Computed values

Calculations on a Si vacancy with N in place of C beside it near the interface of SiO2 on the polar faces of 4H-SiC (3.2 Å into the 4H-SiC from interface 1, the Si face, (0001), of 4H-SiC against SiO2) with HISS (remark: one site in one model; the same calculation in HSE06 missed its lab check) yield a (-1/-2) charge transition level above the VBM of 4H-SiC of 2.58 eV and a (-2/-3) charge transition level above the VBM of 4H-SiC of 3.21 eV.